MnFe4Pt3Ni2 (C2/m), Co substituting for Ni, 1 in 6 by PBEsol → substitution energy 0.3 eV
N2SiTi4 (Cmcm), C substituting for N (CN), 1 in every 12 substituted by SevenNet-0 (machine-learned potential) → substitution energy 1.7 eV